DFT results

a W vacancy near the interface of amorphous HfO2 on monolayer WS2, 3.1 Å into the monolayer WS2 from interface 2, at a site bonded to 6 S | HSE06+D3(BJ) (remark: one site in one model; a metastable level; the carrier is trapped on other atoms nearby; not converged with the cell's size; this method missed its lab check) | E(+1/0) − Ev, 1L-WS2: 0.70 eV | (+1/0) charge transition level relative to the monolayer WS2 CBM, measured downward: 1.36 eV | Fermi level above the amorphous HfO2 VBM at which charge states +1 and 0 have equal formation energy: 2.06 eV | CTL (+1/0) depth below the a-HfO2 CBM: 3.50 eV